DFT results

Formula	Space group	Case	Method	Remark	Result
AgCuIn2S4	I-42m	Ho atom occupying an Ag lattice site	r2SCAN with HSE06 band edges	further charges may be stable; 4f levels left out	transition level above valence band (+2/+1) 1.02 eV; transition level below conduction band (+2/+1) 0.06 eV; transition level above valence band (+1/0) 1.07 eV; transition level below conduction band (+1/0) 0.01 eV
stannite Cu2BeSnS4	-	Be antisite on the Cu site	hybrid DFT (HSE06)	-	transition level above valence band (+1/0) 1.13 eV; transition level below conduction band (+1/0) 0.03 eV